| compound | case | theory | remark | axial hyperfine parameter b of ⁹¹Zr (defined by A∥ = a + 2b) [MHz] |
|---|---|---|---|---|
| monoclinic ZrO$_2$ | Se$_{\mathrm{O}}$ center, charge -1, spin 1/2, on the O site with 3 Zr at a mean 2.09 Å, about C1 symmetry, nucleus: Zr with 7 O at 2.06 to 2.31 Å, 5.59 Å from the atom with the most spin | r²SCAN on HSE06 geometries | hardly checked against measurements for such a metal; the orbital term is left out, and may be large; the isotropic part lacks core polarization; in a test radical the isotropic part was over 25% off the all-electron value | 0.32 |